Task: estimate the rev-vdW-DF2 result for the elementary step CH2CHC* + * → CHCHC* + H* on Rh(111) (remark: this method missed its lab check).
Answer: activation energy from the adsorbed reactant 0.55 eV

Task: estimate the RPBE//rev-vdW-DF2 result for the reaction CHCCHCC* → CCCHCC* + H* on Al/Ni-terminated NiAl(110).
Answer: activation energy from the adsorbed reactant 1.10 eV

Task: estimate the RPBE//rev-vdW-DF2 result for the reaction Al(CH3CH(CH2)CH3)3* → Al(CH3CH(CH2)CH3)2* + CH3CH(CH2)CH3* on Al-terminated Al3Ti(110) (remark: the reactant is unbound in this method, so this means little).
Answer: activation energy from the adsorbed reactant 0.08 eV

Task: estimate the RPBE//rev-vdW-DF2 result for AlH2* → AlH* + H* on Al/Co-terminated CoAl(110).
Answer: activation energy from the adsorbed reactant 0.04 eV

Task: estimate the rev-vdW-DF2 result for the reaction Mo(CH2CHCH2)Cp(CO)* → MoCp(CO)* + CH2CHCH2* on Mo(321) (remark: this method missed its lab check).
Answer: activation energy from the adsorbed reactant 0.48 eV

Q: What does rev-vdW-DF2 give for B–O bond cleavage in adsorbed BO on Ru(0001), leaving B* and O* (remark: this method missed its lab check)?
A: The activation energy from the adsorbed reactant is 1.89 eV.

Q: What does r2SCAN+rVV10//rev-vdW-DF2 give for the surface reaction Ir(CH2CHCH2)(CO)2_ads → Ir(CH2CHCH2)(CO)_ads + CO_ads over Ir(211) (remark: the same calculation in rev-vdW-DF2 missed its lab check)?
A: The activation energy from the adsorbed reactant is 0.05 eV.

Task: estimate the rev-vdW-DF2 result for the elementary step CCCHCHCHO* + * → CCCHCCHO* + H* on Cu(111) (remark: this method missed its lab check).
Answer: activation energy from the adsorbed reactant 1.09 eV